First-principles data

RPBE//rev-vdW-DF2 run on elementary step HCOOH* → HCOO* + H* on F-covered Mo(110) with 10.7 preadsorbed F atoms per nm², A = 1.12 nm² (remark: not checked against measurements; the layer rearranges into a higher form than its reference, and a lower one may exist; the layer has a lower arrangement that the search missed) finished: energy of reaction with all species adsorbed separately = -0.99 eV
r²SCAN+rVV10//rev-vdW-DF2 run on Al–acac cleavage in Al(CH3CH(CH2)CH3)2(acac)* yielding Al(CH3CH(CH2)CH3)2* + acac* on the Al/Ni-terminated NiAl(110) slab, acac: acetylacetonate (remark: this method puts whole depositions too far uphill) finished: energy of reaction with all species adsorbed separately = 0.52 eV
rev-vdW-DF2 run on surface step CH3C(CH2)CH3(ads) → CH3C(CH2)CH2(ads) + H(ads) on CsCl-structured RuSi(110) with mixed Ru/Si termination (remark: not checked against measurements) finished: energy of reaction with all species adsorbed separately = 0.13 eV
optB88-vdW//rev-vdW-DF2 run on H-transfer step from adsorbed CH3CH2CH2CH2 to the Co(0001) surface, CH3CH2CH2CH2* → CH3CH2CH2CH* + H* (remark: not checked against measurements) finished: energy of reaction with all species adsorbed separately = -0.10 eV
r²SCAN+rVV10//rev-vdW-DF2 run on elementary step MoH* + H* → Mo* + H2* on Mo5Si3(110) with Si termination (remark: this method puts whole depositions too far uphill) finished: energy of reaction with all species adsorbed separately = 1.23 eV
rev-vdW-DF2 on r²SCAN+rVV10 geometries run on a-SiC:H (42 at.% H, Si40C44H60), reaction Si-CH3 + HCl → Si-Cl + CH4 of one molecule with one Si-CH3 bond, at one 1.89 Å bond picked for a low product, with the attacked Si bonded to 4 C, and the leaving C to 3 H and 1 Si at angles of 104°, 109° and 122° to the bond (remark: the same calculation in r2SCAN+rVV10 missed its lab check on reaction energies; the glass is a bond-switching model) finished: ΔE_rxn (vs. free molecule + empty glass, by-product removed to the gas phase, negative = favourable) = -1.31 eV
optB88-vdW//rev-vdW-DF2 run on reaction CO* → C* + O* on Sc/Si-terminated ScSi(010) (axes c < a < b) (remark: not checked against measurements; the program warned about an electronic state) finished: energy of reaction with all species adsorbed separately = -0.49 eV
optB88-vdW//rev-vdW-DF2 run on the reaction Co(Me-amd)* → Co(CH3NC(CH2)NCH3)* + H* on Si-terminated CoSi2(111), Me-amd: N,N'-dimethylacetamidinate (remark: this method puts whole depositions too far uphill) finished: energy of reaction with all species adsorbed separately = 0.94 eV
rev-vdW-DF2 run on step in which adsorbed NH3 and adsorbed O react to give adsorbed NH2 and adsorbed OH on Rh(111) (remark: not checked against measurements) finished: energy of reaction with all species adsorbed separately = 0.42 eV
r²SCAN+rVV10 run on bare θ-TaN(0001), ending in Ta, etch step HBr(g) → Br (on 3 Ta) + H (on 3 Ta) (HBr breaking its H-Br bond), cell area 0.89 nm² (remark: not checked against measurements; its electronic state is in doubt; the surface is metastable, as it has a lower form) finished: product energy with respect to the separated reactants = -4.31 eV
r²SCAN+rVV10 run on otherwise H-covered 4H-SiC(11-20), reaction N2(g) → N2* (addition to dangling bonds; one N atom bonds to each site) at two top atoms that surface each other across a trough (bare Si and bare C), surface supercell of 1.07 nm² (remark: not checked against measurements) finished: E_rxn (product vs. separated reactants) = -0.58 eV
optB88-vdW//rev-vdW-DF2 run on reaction Ir(hfac)* → Ir(CF3C(O)CC(CF3)O)* + H* on Ir(111), hfac: hexafluoroacetylacetonate (remark: this method puts whole depositions too far uphill) finished: energy of reaction with all species adsorbed separately = 0.13 eV